DFT results

interstitial Bi in organosilicate glass (SiCOH) with CH₂ making up a quarter of the inter-silicon bridges, q = +3, midgap Fermi level, mean over the most stable site in each supercell by r2SCAN+rVV10 on r2SCAN geometries (remark: not checked against measurements; the glass is a bond-switching model) => solution energy (against bulk Bi) 8.51 eV, solution energy (against a free Bi atom) 5.96 eV
Cr(CO)6 adsorbed on Si(100)-(2×1), with one H on each dimer atom, coverage 0.85 per nm², intact by r2SCAN+rVV10 => net Bader charge on the adsorbate -0.05 e, vacuum level shift on adsorption 0.00 eV